Calculated properties

| Crystal | System | Functional | Remark | Result |
|---|---|---|---|---|
| hydrogen-terminated silicon (111) with one Si-H bond per top-layer atom | etch step (*Si)GeH(OH)2 → *Si(OH) + GeH(OH)(g) (GeH(OH) leaving), 1.15 nm² surface cell | HSE06-D3(BJ)//r2SCAN+rVV10 | its k-points omit Γ, so the gap may be too wide | computed electronic band gap of the thin slab prior to the step, with surface states included 1.85 eV; energy of the highest occupied state of the initial slab, referenced to vacuum -5.38 eV; slab LUMO energy vs. vacuum before the reaction step -3.52 eV; computed transition-state bandgap of the thin slab with surface states 1.83 eV; computed thin-slab band gap including surface states after the reaction step and removal of any gaseous product 1.84 eV; highest occupied energy level of the slab relative to vacuum after the reaction step and removal of any gaseous product -5.23 eV |
| OH-terminated α-quartz SiO₂(0001) (geminal silanols, 9.7 OH/nm²) | etch step (*O)Si(OH)3 + H2O(g) → *OH + Si(OH)4(g) (H2O breaking the last Si-O back bond, with a neighbouring group of the surface as the proton's relay; once the site has reacted with 1 H2O), 1.44 nm² surface cell | r2SCAN+rVV10 | - | computed electronic band gap of the thin slab prior to the step, with surface states included 6.30 eV; computed transition-state bandgap of the thin slab with surface states 5.82 eV; computed thin-slab band gap including surface states after the reaction step and removal of any gaseous product 6.23 eV |